Compound & System & Method & Remark & Quadrupolar coupling C_Q(²H) [MHz] & EFG tensor asymmetry \\
\hline
amorphous InGaZnO$_4$ quenched at 3 K/ps & H atom (neighbours Zn at 1.54 Å (which has 3 O); nearest O at 2.39 and 2.63 Å) at interstitial H (charge -1; as H on metal; nearest metals Zn at 1.5 Å, Ga at 2.5 Å, Ga at 2.7 Å, In at 2.9 Å and Ga at 3.0 Å) & HSE06 on r²SCAN geometries & such values missed their lab check, which had only other elements; a learned potential made the glass; usually not the lowest form at this charge; includes a lasting rearrangement of the glass & 0.077 & 0.07 \\